{"compound": "Ge dangling bond (backed by two Si and one Ge) with added OH near the interface of SiO2 on relaxed Si0.5Ge0.5(001)", "system": "0.9 Å into the Si0.5Ge0.5 from interface 1", "method": "r²SCAN", "remark": "one site in one model; shallow levels aren't counted; a lower structure may be missing", "sole stable charge state within the Si0.5Ge0.5 band gap [e]": 0.00}